InGaZnO4 quenched into the amorphous state at 3 K ps⁻¹, In atom (bonded to 6 O; 3.23 Å from the defect) at interstitial H (charge +1; as a hydroxyl; nearest metals Ga at 2.3 Å, Ga at 2.4 Å, In at 2.6 Å, Ga at 3.0 Å and Ga at 3.0 Å)
functional: LAK on r2SCAN geometries
remark: such values missed their lab check, which had only other elements; a learned potential made the glass; the sign means little, as η is near 1
C_Q (e²qQ/h) of ¹¹⁵In: 236 MHz